rhombohedral Cs3Ta2As4O12Cl (No. 166)
functional: r2SCAN
B0: 33 GPa

vaterite LuBO3 (No. 15)
functional: r2SCAN
B0: 188 GPa

tetragonal PtCdZn2 (No. 139)
functional: r2SCAN
B0: 133 GPa

tetragonal NaCa2MgCo3Si3 (No. 129)
functional: r2SCAN+rVV10
B0: 44 GPa

monoclinic NiTe2O5 (No. 15)
functional: r2SCAN+U
B0: 39 GPa

Hf3Re3N (Fd-3m)
functional: r2SCAN
B0: 247 GPa

cubic Cs2TeSe3 (No. 198)
functional: r2SCAN+rVV10
B0: 15 GPa

HfCo2Zn (Fm-3m)
functional: r2SCAN
B0: 141 GPa

tetragonal Ba2La8Al2Bi2O3 (No. 139)
functional: r2SCAN
B0: 54 GPa

rhombohedral In7AsP6 (No. 146)
functional: r2SCAN+rVV10
B0: 69 GPa

RbPd2 (Cmcm)
functional: r2SCAN
B0: 57 GPa

tetragonal Y2Pd4AlSn (No. 123)
functional: PBEsol
B0: 125 GPa

monoclinic Sc3TaC3 (No. 12)
functional: r2SCAN+rVV10
B0: 151 GPa

Ir6Pt2B8IBr2 (P-1)
functional: r2SCAN
B0: 45 GPa

orthorhombic MgB4 (No. 62)
functional: r2SCAN
B0: 165 GPa

orthorhombic Sm3AlO6 (No. 36)
functional: r2SCAN+rVV10
B0: 151 GPa